Computed values

cubic Hf3AlC in Pm-3m, no. 221
functional: DFT (LDA)
lowest optical phonon at the zone centre (negative if imaginary): 134.4 cm⁻¹

orthorhombic HfZrTi2Se8 in Pmm2, no. 25
functional: HSEsol
calculated smallest direct gap: 0.656 eV

cubic Fe7Mo in Im-3m, no. 229
functional: MACE-MPA-0 (machine-learned potential)
formation energy: 0.07 eV per atom

monoclinic InGa2Sb3 in Cm, no. 8, Cm-ordered, unlike-pair fraction 44%
functional: DFT-PBEsol
volume: 30.6 Å³ per atom